We ran LAK on tetragonal CdTa$_2$Mo [P4/mmm] (at the lattice parameters of CdZr$_2$Mo) (remark: doubtful) and found that its Fermi-surface average of v$_F$ is 2.505 10⁵ m/s.

We ran SevenNet-l3i5 (machine-learned potential) on trigonal Pt$_2$PdFe$_3$ [P3m1] and found that its heat of formation is 0.11 eV/atom.

When orthorhombic V$_{11}$Mn [Immm] is calculated with HSE06 hybrid DFT (remark: doubtful: it relaxed to a cell whose proportions differ from the given one's by over 8%), the V/N is 12.8 Å³/atom.

When monoclinic C$_2$As$_2$F$_{12}$N$_2$Te$_4$ [P2$_1$/c] is calculated with r2SCAN+D3(BJ) (remark: doubtful), the m$_h$* (harmonic average over directions) is 4.176 mₑ.

When rhombohedral sodium lanthanum titanate [R3] is calculated with HSE06 hybrid DFT (remark: doubtful: it includes the strain energy of another functional's geometry), the heat of formation is -3.22 eV/atom.

When hexagonal BaHSeI [P6$_3$mc] is calculated with r2SCAN meta-GGA, the c$_{13}$ is 11.14 GPa, the c$_{33}$ is 21.84 GPa, the c$_{44}$ is 8.69 GPa, the Poisson's ratio ν$_H$ in the Hill approximation is 0.351, the aggregate compressional wave velocity V$_P$ is 2.461 km s⁻¹ and the transverse sound velocity v$_t$ of the polycrystalline aggregate is 1.178 km s⁻¹.

When triclinic Ga$_2$Sb$_2$Te$_5$Se [P1] (at the lattice parameters of Ga$_2$Al$_2$Te$_5$Se) is calculated with DFT (PBEsol), the DOS within ~0.2 eV of E$_F$ is 0.234 states/eV per atom.

When tetragonal UIr$_2$Ge$_2$ [I4/mmm] is calculated with DFT-LDA (remark: not the ground state), the magnetic moment is 0.41 μB per atom.

When hexagonal Rh$_4$Co$_5$Ni [P$\bar{6}$m2] (+3% [11$\bar{2}$0] uniaxial strain) is calculated with r2SCAN meta-GGA, the magnetic moment is 1.27 μB per atom.

When tetragonal copper monoxide [P4$_2$/mmc] (strained +4.5% in shear between [001] and [100]) is calculated with PET-OMat-S (machine-learned potential), the strain energy is 0.794 meV/atom and the shearing stress is 0.540 GPa.

When cubic YCuO$_3$ [Pm$\bar{3}$m] is calculated with r2SCAN meta-GGA, the Poisson's ratio ν$_H$ in the Hill approximation is 0.298, the aggregate compressional wave velocity V$_P$ is 7.259 km s⁻¹, the transverse sound velocity v$_t$ of the polycrystalline aggregate is 3.893 km s⁻¹ and the elastic-constant Debye temperature T$_D$ is 590.3 K.

When tetragonal Pt$_9$AuSn$_2$ [P4/mmm] is calculated with PET-OMat-S (machine-learned potential), the heat of formation is -0.23 eV/atom.